| compound | case | theory | remark | desorption energy [eV] |
|---|---|---|---|---|
| otherwise clean InP(110) | reaction Ga(CH3)2* → GaCH3* + CH3(g) (desorption of a radical) at a surface P atom, 1.47 nm² cell | HSE06-D3(BJ)//r²SCAN+rVV10 | not checked against measurements; includes a rearrangement of the surface | 3.05 |
| H-passivated GaN(0001̄), except at the reaction site | reaction C2H5* → C2H5(g) (desorption of a radical) at a surface N atom, θ_H = 0.75 ML, neighbouring N site occupied by H, cell area 1.05 nm² | HSE06-D3(BJ)//r²SCAN+rVV10 | not checked against measurements | 3.90 |
| otherwise H-covered 4H-SiC(0001) with bilayer steps | reaction NH2* → NH2(g) (desorption of a radical) at a surface C atom at a step's edge, a neighbouring C bears H, 2.62 nm² cell | HSE06-D3(BJ)//r²SCAN+rVV10 | not checked against measurements | 3.26 |
| otherwise clean GaAs(111)B-2×2 | reaction Cl* → Cl(g) (desorption of a radical) at a surface As adatom, with a bare neighbouring As atom, 1.66 nm² surface cell | r²SCAN+rVV10 | not checked against measurements | 1.55 |
| AlN(0001)-(2×2) with N_ad atoms on an otherwise H-covered surface | reaction Cl* → Cl(g) (desorption of a radical) at a surface Al atom, lateral cell area of 1.00 nm² | r²SCAN+rVV10 | not checked against measurements | 5.66 |
| otherwise clean GaAs(111)B-2×2 | reaction H* → H(g) (desorption of a radical) at a surface As adatom, a neighbouring As bears nothing, 1.66 nm² cell | HSE06-D3(BJ)//r²SCAN+rVV10 | not checked against measurements; the surface rearranged as it relaxed | 1.16 |
| H-covered diamond(001)-2×1 | reaction H* → H(g) (desorption of a radical) at a surface C atom, 1.01 nm² cell | RPBE//r²SCAN+rVV10 | not checked against measurements | 4.44 |
| otherwise clean AlAs(110) | reaction Ga(CH3)2* → GaCH3* + CH3(g) (desorption of a radical) at a surface As atom, 1.36 nm² cell | HSE06-D3(BJ)//r²SCAN+rVV10 | not checked against measurements; includes a rearrangement of the surface | 2.92 |
| otherwise clean (2×4)-reconstructed (001) surface of GaP with mixed dimers | reaction H* → H(g) (desorption of a radical) at a surface Ga atom, with a bare neighbouring P atom, 2.36 nm² surface cell | r²SCAN+rVV10 | not checked against measurements | 1.74 |
| otherwise H-covered 4H-SiC(000-1) with bilayer steps | reaction Cl* → Cl(g) (desorption of a radical) at a surface Si atom at a step's edge, a neighbouring Si bears H, 2.62 nm² cell | RPBE//r²SCAN+rVV10 | not checked against measurements | 4.25 |